Calculated properties

When F substituting for O (next to 2 Mn) in Ba2MnFeO6 (P4/mmm) (16.7% F) is calculated with HSE06, the M_tot per cell is 8 Bohr magnetons and the largest on-site spin moment is 3.675 Bohr magnetons.
We ran LDA on Zn on the B site in a sheet of BN (boron nitride) (biaxially strained in plane by +1.6%, doped at 1 in 16) and found that its M_tot per cell is 1 Bohr magnetons and its largest on-site spin moment is 0.221 Bohr magnetons.
When Cd substituting for Al (Cd_Al) (next to 1 Al and 3 S) in a sheet of ordered AlSe0.5S0.5 (12.5% Cd doping) is calculated with r²SCAN+D3(BJ), the M_tot per cell is 1 Bohr magnetons and the largest on-site spin moment is 0.095 Bohr magnetons.
We ran LDA on B substituting for Ge (site 1 of 3) in SnGe3Si2N8 (Pm) (1 in 6) (remark: doubtful) and found that its M_tot per cell is 0.339 Bohr magnetons and its largest on-site spin moment is 0.136 Bohr magnetons.
We ran HSE06 on a neutral As vacancy defect (Vac_As) in ordered InP0.5As0.5 (P-4m2) (simulation box of 32 atoms) (remark: doubtful) and found that its M_tot per cell is 1 Bohr magnetons.
We ran MS2 on a neutral Si vacancy defect (Vac_Si) (site 7 of 7) in Ge2Si7C3 (Cm) (simulation box of 36 atoms) (remark: doubtful: the moment doesn't fit the electron count, so bands are partly filled on this k-mesh) and found that its M_tot per cell is 0.801 Bohr magnetons and its largest on-site spin moment is 0.175 Bohr magnetons.
We ran r²SCAN+rVV10 on Cl substituting for S (Cl_S) (site 3 of 3) in ordered MoS0.75Te1.25 (Cm) (1 out of 6) (remark: doubtful) and found that its M_tot per cell is 0.249 Bohr magnetons and its largest on-site spin moment is 0.220 Bohr magnetons.
When a neutral Fe vacancy defect (Vac_Fe) in epsilon-iron monosilicide (simulation box of 32 atoms) is calculated with PBEsol, the M_tot per cell is 2.001 Bohr magnetons and the largest on-site spin moment is 0.518 Bohr magnetons.
When Mo substituting for Nb (Mo_Nb) in lithium tantalum niobium oxide (Li2TaNbO6) (R3) (1 out of 4) is calculated with PBE, the M_tot per cell is 1 Bohr magnetons.
We ran r²SCAN+rVV10 on Te substituting for Br (Te_Br) in BiBr3 (bismuth bromide) (P-31m) (16.7% Te doping) and found that its M_tot per cell is 1 Bohr magnetons and its largest on-site spin moment is 0.466 Bohr magnetons.
When a neutral N vacancy defect (Vac_N) (site 1 of 2) in beta-silicon nitride (P63/m) (simulation box of 28 atoms) is calculated with PBE, the M_tot per cell is 1 Bohr magnetons and the largest on-site spin moment is 0.051 Bohr magnetons.
When S substituting for N (S_N) (next to 4 Y) in Y2CN3Br (Cmmm) (1 out of 12) is calculated with PBE (remark: doubtful), the M_tot per cell is 0.259 Bohr magnetons and the largest on-site spin moment is 0.033 Bohr magnetons.
We ran LDA on a neutral P vacancy in BP (P63/mmc) (48-atom cell) (remark: doubtful) and found that its M_tot per cell is 0.001 Bohr magnetons and its largest on-site spin moment is 0.000 Bohr magnetons.
We ran PBE on Zn substituting for Al in In2GaAlO6 (R3) (1 in 4) and found that its M_tot per cell is 1 Bohr magnetons and its largest on-site spin moment is 0.114 Bohr magnetons.
When Sr substituting for Rb (Sr_Rb) in RbO3Cl (R3m) (25% Sr doping) is calculated with PBE, the M_tot per cell is 1 Bohr magnetons and the largest on-site spin moment is 0.098 Bohr magnetons.
We ran PBE on a neutral Ni vacancy defect (Vac_Ni) in magnesium nickel oxide (MgNiO2) (R-3m) (simulation box of 28 atoms) and found that its M_tot per cell is 9.999 Bohr magnetons and its largest on-site spin moment is 1.309 Bohr magnetons.
When Cl substituting for O (Cl_O) in Si2N2O (disilicon dinitride oxide) (Cmc21) (1 out of 6) is calculated with PBE, the M_tot per cell is 1 Bohr magnetons and the largest on-site spin moment is 0.161 Bohr magnetons.
When Ru substituting for Ir (Ru_Ir) in IrCo3GeSi3 (R3) (1 out of 4) is calculated with PBEsol (remark: doubtful), the M_tot per cell is 0.111 Bohr magnetons and the largest on-site spin moment is 0.014 Bohr magnetons.
We ran PBEsol on a neutral N vacancy (site 4 of 6) in InGa3Al2N6 (P3m1) (36-atom cell) (remark: doubtful) and found that its M_tot per cell is 1 Bohr magnetons.
We ran r²SCAN on a neutral Mg vacancy defect (Vac_Mg) in ordered Mg0.5Zn0.5O (P-4m2) (simulation box of 32 atoms) and found that its M_tot per cell is 2 Bohr magnetons and its largest on-site spin moment is 0.307 Bohr magnetons.
When Mg substituting for Si (Mg_Si) (site 4 of 4) in ordered Ge0.2Si0.8 (R-3m) (4.17% Mg doping) is calculated with BLYP (remark: doubtful: a missing or small moment may come from starting with too little spin, or none), the M_tot per cell is 0.000 Bohr magnetons and the largest on-site spin moment is 0.000 Bohr magnetons.
We ran PBE0 on Si substituting for In (site 4 of 8) in In8Te3Se3S2 (P3m1) (12.5% Si) (remark: doubtful) and found that its M_tot per cell is 0.250 Bohr magnetons and its largest on-site spin moment is 0.067 Bohr magnetons.
When Cd substituting for Al (Cd_Al) in alpha-rubidium tetrafluoroaluminate (P4/mbm) (1 out of 4) is calculated with LDA, the M_tot per cell is 0.999 Bohr magnetons and the largest on-site spin moment is 0.194 Bohr magnetons.
We ran LDA on a neutral Ti vacancy defect (Vac_Ti) (6-fold site) in NaBiTi2O6 (sodium bismuth titanate) (R3) (simulation box of 30 atoms) and found that its M_tot per cell is 2 Bohr magnetons and its largest on-site spin moment is 0.845 Bohr magnetons.